Q: What does VASP (PBE, one k-point) give for a 2 µm silicon layer with oxygen impurities and a doping concentration of 1.2×10^15 cm^-3?
A: The first defect level above the valence band maximum is 0.726 eV, the depth of the last level below the conduction band edge is 0.429 eV and the log₁₀ of the current density under dark conditions is -17.0 A/cm².

Q: What does r2SCAN+rVV10 give for B2 FeRh [Pm-3m]?
A: The largest atomic magnetic moment is 3.42 Bohr magnetons, the magnetisation μ0M is 1.94 T, the absolute spin polarisation at the Fermi level is 82 % and the energy advantage of parallel spin alignment over the best alternative arrangement is 25 meV per magnetic atom.
Experimentally, it has an ordered moment of 3.17 μB (CsCl type, for Fe, ferromagnetic state above 320 K, near-equiatomic) and a saturation moment per atom of 1.85 μB (CsCl-type, polycrystal, 52.0 at.% Rh; high-temperature ferromagnetic phase, extrapolated to 0 K, magnetization).

Q: What does r2SCAN+rVV10 give for Tl7Sm6InSe14 [R-3]?
A: The D_calc is 7.17 g/cm3 and the decomposition energy (negative if stable) is 17 meV per atom.

Q: What does r2SCAN+rVV10, against HSE06's band edges give for interstitial H in CsCuZnS2 [I-4m2]?
A: The donor level below the CBM is 1.10 eV, the acceptor ionization energy is 1.59 eV and the depth of the deepest CTL from the closest band edge is 1.10 eV.

Task: estimate the VASP (PBEsol) result for Si with 9×10¹⁴ cm⁻³ B at +0.36% strain (remark: the next with an even envelope).
Answer: spacing to the next energy level 24.2 meV

Task: estimate the HSE06 hybrid DFT result for NiInSbO6 [P312, No. 149].
Answer: computed min. direct gap 3.06 eV

Q: What does GGA-PBE give for the (001) surface of BaLa3Sb2 [P4/nmm]?
A: The surface formation energy is 0.2 J/m^2.

Q: What does r2SCAN+rVV10 give for PbMg2I6 [P-3m1, No. 164]?
A: The static dielectric constant ε0 is 10.